Computed values

hexagonal TaCo$_{6}$Si$_{6}$ (P6/mmm)
functional: PET-OMat-S (machine-learned potential)
remark: without LO-TO splitting
highest-frequency Γ mode without LO–TO splitting: 485 cm^-1

CsGaSe2 (C2/c)
functional: PET-MAD-S 1.6 (machine-learned potential)
remark: without LO-TO splitting
highest-frequency Γ mode without LO–TO splitting: 286 cm^-1

monoclinic HfTiGe$_{4}$ (C2/m)
functional: PBEsol
remark: without LO-TO splitting
highest-frequency Γ mode without LO–TO splitting: 239 cm^-1

Mo3Cr4 (I4/mmm)
functional: PET-OMat-S (machine-learned potential)
remark: without LO-TO splitting
highest-frequency Γ mode without LO–TO splitting: 298 cm^-1

WRhNi6 (I4/mmm)
functional: SevenNet-l3i5 (machine-learned potential)
remark: without LO-TO splitting
highest-frequency Γ mode without LO–TO splitting: 258 cm^-1

orthorhombic MgSc$_{6}$Ir$_{5}$ (Immm)
functional: PBEsol
remark: without LO-TO splitting
highest-frequency Γ mode without LO–TO splitting: 360 cm^-1

monoclinic Ga$_{2}$AlAs$_{3}$ (C2)
functional: PBEsol
remark: without LO-TO splitting
highest-frequency Γ mode without LO–TO splitting: 360 cm^-1

Mg5La6Ag (Cmmm)
functional: PBEsol
remark: without LO-TO splitting
highest-frequency Γ mode without LO–TO splitting: 213 cm^-1

trigonal KNaCu$_{2}$Te$_{2}$ (P$\bar{3}$m1)
functional: PBEsol
remark: without LO-TO splitting
highest-frequency Γ mode without LO–TO splitting: 193 cm^-1

NaBa2RuO6 (Fm-3m)
functional: PBEsol
remark: without LO-TO splitting
highest-frequency Γ mode without LO–TO splitting: 750 cm^-1

Ba8Au2P (C2/m)
functional: PBEsol
remark: without LO-TO splitting
highest-frequency Γ mode without LO–TO splitting: 195 cm^-1

trigonal CrV$_{2}$MoN$_{4}$ (P3m1)
functional: PET-OMat-S (machine-learned potential)
remark: without LO-TO splitting
highest-frequency Γ mode without LO–TO splitting: 670 cm^-1

tetragonal BaLaBi (I4/mmm)
functional: MACE-MPA-0 (machine-learned potential)
remark: without LO-TO splitting
highest-frequency Γ mode without LO–TO splitting: 84 cm^-1

monoclinic B$_{4}$PAs$_{2}$Sb (Cm)
functional: PBEsol
remark: without LO-TO splitting
highest-frequency Γ mode without LO–TO splitting: 761 cm^-1

tetragonal Ta$_{5}$Mo$_{4}$ (I4/mmm)
functional: EAM (force field)
remark: without LO-TO splitting
highest-frequency Γ mode without LO–TO splitting: 220 cm^-1

tetragonal ZrTi$_{3}$Ge$_{2}$ (I4mm)
functional: PBEsol
remark: without LO-TO splitting
highest-frequency Γ mode without LO–TO splitting: 318 cm^-1

NbFe4B2 (Cmmm)
functional: MACE-MPA-0 (machine-learned potential)
remark: doubtful: it relaxed to a cell whose proportions differ from the given one's by over 8%; without LO-TO splitting
highest-frequency Γ mode without LO–TO splitting: 666 cm^-1

orthorhombic Ti$_{5}$Ir$_{6}$Zn (Immm)
functional: PBEsol
remark: without LO-TO splitting
highest-frequency Γ mode without LO–TO splitting: 308 cm^-1

monoclinic Ni$_{2}$GeSi (P2$_{1}$/m)
functional: PBEsol
remark: without LO-TO splitting
highest-frequency Γ mode without LO–TO splitting: 389 cm^-1

monoclinic CaBiBS$_{4}$ (C2/m)
functional: PET-OMat-S+D3(BJ) (machine-learned potential)
remark: without LO-TO splitting
highest-frequency Γ mode without LO–TO splitting: 886 cm^-1

LaRh2Zn5 (Immm)
functional: PET-MAD-S 1.6 (machine-learned potential)
remark: without LO-TO splitting
highest-frequency Γ mode without LO–TO splitting: 250 cm^-1

tetragonal Y$_{3}$Ru$_{2}$In (P4/mmm)
functional: PBEsol
remark: without LO-TO splitting
highest-frequency Γ mode without LO–TO splitting: 215 cm^-1

Hf6GaSb2 (P-62m)
functional: MACE-MPA-0 (machine-learned potential)
remark: without LO-TO splitting
highest-frequency Γ mode without LO–TO splitting: 207 cm^-1

orthorhombic MgZn$_{2}$S$_{2}$Se (Imm2)
functional: SOGGA
remark: without LO-TO splitting
highest-frequency Γ mode without LO–TO splitting: 367 cm^-1